DFT results

formula & system & method & remark & result \\
\hline
gas-phase dissociation CoCl2(NHMe2) → CoCl2 + HNMe2 & - & r2SCAN-D4//ωB97X-D3(BJ) & not checked against measurements & bond dissociation energy (BDE) at 0 K 1.33 eV \\
Mo at the CSL interface of Ru(0001) with two graphene layers & one solute atom per 0.82 nm², matched at 13:16 surface cells, rotated by 13.9°, graphene strained by -1% and -1% & r2SCAN+rVV10 & not checked against measurements; an idealized interface, with no sites tried inside the graphene & free-surface segregation energy from a substitutional site in bulk Ru (negative if bound) (solute on the graphene fracture surface) 6.70 eV \\